DFT results

- HI adsorbate on Mo(110): rev-vdW-DF2 (remark: this method missed its lab check on binding energies; some starts fell apart, so it may be short-lived) harmonic free energy of adsorption at 10 Pa (200 °C) 0.18 eV, harmonic free energy of adsorption at 10 Pa (300 °C) 0.40 eV, harmonic free energy of adsorption at 10 Pa (400 °C) 0.63 eV
- surface-bound HCN on (210)-oriented TiSi (silicon termination, axial lengths b < c < a): optB88-vdW//rev-vdW-DF2 (remark: the same calculation in rev-vdW-DF2 missed its lab check on binding energies) harmonic free energy of adsorption at 10 Pa (200 °C) -0.47 eV, harmonic free energy of adsorption at 10 Pa (300 °C) -0.21 eV, harmonic free energy of adsorption at 10 Pa (400 °C) 0.05 eV
- C2H2 adsorbed on the Si-terminated C54 TiSi2(111) surface: optB88-vdW//rev-vdW-DF2 (remark: the same calculation in rev-vdW-DF2 missed its lab check on binding energies) harmonic free energy of adsorption at 10 Pa (200 °C) -1.14 eV, harmonic free energy of adsorption at 10 Pa (300 °C) -0.88 eV, harmonic free energy of adsorption at 10 Pa (400 °C) -0.62 eV
- Ru(EtCp)2 adsorbed on Ru/Si-terminated CsCl-type RuSi(110): r2SCAN+rVV10//rev-vdW-DF2 (remark: the same calculation in rev-vdW-DF2 missed its lab check on binding energies) harmonic free energy of adsorption at 10 Pa (200 °C) 0.28 eV, harmonic free energy of adsorption at 10 Pa (300 °C) 0.55 eV, harmonic free energy of adsorption at 10 Pa (400 °C) 0.82 eV
- Cl* on Co/Si-terminated CoSi2(110): RPBE//rev-vdW-DF2 (remark: the same calculation in rev-vdW-DF2 missed its lab check on binding energies) harmonic free energy of adsorption at 10 Pa (200 °C) -1.90 eV, harmonic free energy of adsorption at 10 Pa (300 °C) -1.69 eV, harmonic free energy of adsorption at 10 Pa (400 °C) -1.49 eV
- CF2CO adsorbate on Ir(211): r2SCAN+rVV10//rev-vdW-DF2 (remark: the same calculation in rev-vdW-DF2 missed its lab check on binding energies) harmonic free energy of adsorption at 10 Pa (200 °C) -2.52 eV, harmonic free energy of adsorption at 10 Pa (300 °C) -2.22 eV, harmonic free energy of adsorption at 10 Pa (400 °C) -1.91 eV
- cyclo[CH2CH2CH2CHCH] adsorbed on Si-terminated Mo3Si(110): rev-vdW-DF2 (remark: this method missed its lab check on binding energies) harmonic free energy of adsorption at 10 Pa (200 °C) 0.50 eV, harmonic free energy of adsorption at 10 Pa (300 °C) 0.78 eV, harmonic free energy of adsorption at 10 Pa (400 °C) 1.05 eV
- Rh(cod)Cp adsorbed on Rh(111), cod: 1,5-cyclooctadiene: optB88-vdW//rev-vdW-DF2 (remark: the same calculation in rev-vdW-DF2 missed its lab check on binding energies) harmonic free energy of adsorption at 10 Pa (200 °C) -0.15 eV, harmonic free energy of adsorption at 10 Pa (300 °C) 0.13 eV, harmonic free energy of adsorption at 10 Pa (400 °C) 0.40 eV
- Al(CH3)3 adsorbate on Ru(10-11): rev-vdW-DF2 (remark: this method missed its lab check on binding energies; some starts fell apart, so it may be short-lived) harmonic free energy of adsorption at 10 Pa (200 °C) -0.92 eV, harmonic free energy of adsorption at 10 Pa (300 °C) -0.64 eV, harmonic free energy of adsorption at 10 Pa (400 °C) -0.37 eV
- SiH2Cl2* on the Si-terminated RhSi(011) surface (MnP structure type, axes b < a < c): rev-vdW-DF2 (remark: this method missed its lab check on binding energies; some starts fell apart, so it may be short-lived) harmonic free energy of adsorption at 10 Pa (200 °C) 0.68 eV, harmonic free energy of adsorption at 10 Pa (300 °C) 0.91 eV, harmonic free energy of adsorption at 10 Pa (400 °C) 1.14 eV
- AlH2(CH3)(ads) on IrAl(110) with Al/Ir termination: optB88-vdW//rev-vdW-DF2 (remark: the same calculation in rev-vdW-DF2 missed its lab check on binding energies; a bond is so stretched that an adsorbate may be little more than its pieces) harmonic free energy of adsorption at 10 Pa (200 °C) -2.33 eV, harmonic free energy of adsorption at 10 Pa (300 °C) -2.08 eV, harmonic free energy of adsorption at 10 Pa (400 °C) -1.83 eV
- TiBr4 adsorbed on the Al-terminated Al3Ti(110) surface: rev-vdW-DF2 (remark: this method missed its lab check on binding energies; the program warned about an electronic state) harmonic free energy of adsorption at 10 Pa (200 °C) -0.94 eV, harmonic free energy of adsorption at 10 Pa (300 °C) -0.67 eV, harmonic free energy of adsorption at 10 Pa (400 °C) -0.40 eV
- CH3N(CH3)CHCHN(CH3)CH3 adsorbed on Ni-terminated δ-Ni2Si(100) (axes b < a < c): rev-vdW-DF2 (remark: this method missed its lab check on binding energies) harmonic free energy of adsorption at 10 Pa (200 °C) -0.93 eV, harmonic free energy of adsorption at 10 Pa (300 °C) -0.63 eV, harmonic free energy of adsorption at 10 Pa (400 °C) -0.34 eV
- AlI3 adsorbed on Al/Co-terminated CoAl(110): rev-vdW-DF2 (remark: this method missed its lab check on binding energies; an adsorbate has partly split) harmonic free energy of adsorption at 10 Pa (200 °C) -2.17 eV, harmonic free energy of adsorption at 10 Pa (300 °C) -1.90 eV, harmonic free energy of adsorption at 10 Pa (400 °C) -1.63 eV
- Ta((CH3)3CN)(N(CH3)2)3 adsorbed on Al-terminated Al3Ta(110): optB88-vdW//rev-vdW-DF2 (remark: the same calculation in rev-vdW-DF2 missed its lab check on binding energies) harmonic free energy of adsorption at 10 Pa (200 °C) -0.77 eV, harmonic free energy of adsorption at 10 Pa (300 °C) -0.39 eV, harmonic free energy of adsorption at 10 Pa (400 °C) 0.00 eV
- SiCl3N(CH3)2 adsorbed on Si-terminated Mo5Si3(110): rev-vdW-DF2 (remark: this method missed its lab check on binding energies) harmonic free energy of adsorption at 10 Pa (200 °C) 0.76 eV, harmonic free energy of adsorption at 10 Pa (300 °C) 1.03 eV, harmonic free energy of adsorption at 10 Pa (400 °C) 1.29 eV
- SiHBr3 adsorbate on the Si termination of hexagonal MoSi2(10-11): rev-vdW-DF2 (remark: this method missed its lab check on binding energies) harmonic free energy of adsorption at 10 Pa (200 °C) 0.78 eV, harmonic free energy of adsorption at 10 Pa (300 °C) 1.03 eV, harmonic free energy of adsorption at 10 Pa (400 °C) 1.28 eV
- N2O adsorbate on Cu(111): r2SCAN+rVV10//rev-vdW-DF2 (remark: the same calculation in rev-vdW-DF2 missed its lab check on binding energies) harmonic free energy of adsorption at 10 Pa (200 °C) 0.75 eV, harmonic free energy of adsorption at 10 Pa (300 °C) 0.94 eV, harmonic free energy of adsorption at 10 Pa (400 °C) 1.13 eV
- CH2CHI adsorbed on Pt(111): optB88-vdW//rev-vdW-DF2 (remark: the same calculation in rev-vdW-DF2 missed its lab check on binding energies) harmonic free energy of adsorption at 10 Pa (200 °C) -0.71 eV, harmonic free energy of adsorption at 10 Pa (300 °C) -0.43 eV, harmonic free energy of adsorption at 10 Pa (400 °C) -0.15 eV
- SiH3CH3 adsorbed on the Si-terminated NbSi2(10-12) surface: rev-vdW-DF2 (remark: this method missed its lab check on binding energies) harmonic free energy of adsorption at 10 Pa (200 °C) 0.35 eV, harmonic free energy of adsorption at 10 Pa (300 °C) 0.60 eV, harmonic free energy of adsorption at 10 Pa (400 °C) 0.85 eV
- SiF3I(ads) on NiSi(111) with Ni/Si termination: optB88-vdW//rev-vdW-DF2 (remark: the same calculation in rev-vdW-DF2 missed its lab check on binding energies) harmonic free energy of adsorption at 10 Pa (200 °C) 0.75 eV, harmonic free energy of adsorption at 10 Pa (300 °C) 0.99 eV, harmonic free energy of adsorption at 10 Pa (400 °C) 1.22 eV
- cyclic fragment cyclo[C(CHCH3)CHCHCHCH] on the Si-terminated IrSi(011) slab (cell axes b < a < c): r2SCAN+rVV10//rev-vdW-DF2 (remark: the same calculation in rev-vdW-DF2 missed its lab check on binding energies) harmonic free energy of adsorption at 10 Pa (200 °C) -1.16 eV, harmonic free energy of adsorption at 10 Pa (300 °C) -0.85 eV, harmonic free energy of adsorption at 10 Pa (400 °C) -0.55 eV
- CH3NH2 adsorbed on the nitrogen-terminated (10-11) face of epsilon-phase TaN: optB88-vdW//rev-vdW-DF2 (remark: the same calculation in rev-vdW-DF2 missed its lab check on binding energies) harmonic free energy of adsorption at 10 Pa (200 °C) -0.68 eV, harmonic free energy of adsorption at 10 Pa (300 °C) -0.44 eV, harmonic free energy of adsorption at 10 Pa (400 °C) -0.20 eV
- Al(CH3)2F adsorbed on W(110): r2SCAN+rVV10//rev-vdW-DF2 (remark: the same calculation in rev-vdW-DF2 missed its lab check on binding energies; a bond is so stretched that an adsorbate may be little more than its pieces; some starts fell apart, so it may be short-lived) harmonic free energy of adsorption at 10 Pa (200 °C) -0.99 eV, harmonic free energy of adsorption at 10 Pa (300 °C) -0.69 eV, harmonic free energy of adsorption at 10 Pa (400 °C) -0.40 eV
- Pt(PF3)4/PtSi(011), Si-terminated, axes b < a < c: r2SCAN+rVV10//rev-vdW-DF2 (remark: the same calculation in rev-vdW-DF2 missed its lab check on binding energies) harmonic free energy of adsorption at 10 Pa (200 °C) 0.69 eV, harmonic free energy of adsorption at 10 Pa (300 °C) 0.96 eV, harmonic free energy of adsorption at 10 Pa (400 °C) 1.22 eV
- WO2 adsorbed on Si-terminated tetragonal WSi2(112): optB88-vdW//rev-vdW-DF2 (remark: the same calculation in rev-vdW-DF2 missed its lab check on binding energies; the surface itself rearranges) harmonic free energy of adsorption at 10 Pa (200 °C) -4.38 eV, harmonic free energy of adsorption at 10 Pa (300 °C) -4.09 eV, harmonic free energy of adsorption at 10 Pa (400 °C) -3.81 eV
- surface-bound HfBr4 on (210)-oriented HfSi (silicon termination, axial lengths b < c < a): rev-vdW-DF2 (remark: this method missed its lab check on binding energies) harmonic free energy of adsorption at 10 Pa (200 °C) -1.39 eV, harmonic free energy of adsorption at 10 Pa (300 °C) -1.11 eV, harmonic free energy of adsorption at 10 Pa (400 °C) -0.83 eV
- AlHF2 adsorbed on the Al-terminated RuAl(100) surface: RPBE//rev-vdW-DF2 (remark: the same calculation in rev-vdW-DF2 missed its lab check on binding energies) harmonic free energy of adsorption at 10 Pa (200 °C) -0.51 eV, harmonic free energy of adsorption at 10 Pa (300 °C) -0.24 eV, harmonic free energy of adsorption at 10 Pa (400 °C) 0.02 eV
- Hacac adsorbed on Co(0001), Hacac: acetylacetone (enol): rev-vdW-DF2 (remark: this method missed its lab check on binding energies) harmonic free energy of adsorption at 10 Pa (200 °C) 0.32 eV, harmonic free energy of adsorption at 10 Pa (300 °C) 0.62 eV, harmonic free energy of adsorption at 10 Pa (400 °C) 0.92 eV
- CH3NH2 adsorbed on Sc/Si-terminated ScSi(010) (axes c < a < b): r2SCAN+rVV10//rev-vdW-DF2 (remark: the same calculation in rev-vdW-DF2 missed its lab check on binding energies; the program warned about an electronic state) harmonic free energy of adsorption at 10 Pa (200 °C) -0.04 eV, harmonic free energy of adsorption at 10 Pa (300 °C) 0.19 eV, harmonic free energy of adsorption at 10 Pa (400 °C) 0.42 eV
- Al(CH3)2Cl adsorbate on Ni(111): optB88-vdW//rev-vdW-DF2 (remark: the same calculation in rev-vdW-DF2 missed its lab check on binding energies; a bond is so stretched that an adsorbate may be little more than its pieces; a pose with a barely broken bond is lower; some starts fell apart, so it may be short-lived) harmonic free energy of adsorption at 10 Pa (200 °C) -0.16 eV, harmonic free energy of adsorption at 10 Pa (300 °C) 0.11 eV, harmonic free energy of adsorption at 10 Pa (400 °C) 0.37 eV
- H2O adsorbed on Si-terminated NiSi2(111): optB88-vdW//rev-vdW-DF2 (remark: the same calculation in rev-vdW-DF2 missed its lab check on binding energies) harmonic free energy of adsorption at 10 Pa (200 °C) 0.81 eV, harmonic free energy of adsorption at 10 Pa (300 °C) 1.01 eV, harmonic free energy of adsorption at 10 Pa (400 °C) 1.22 eV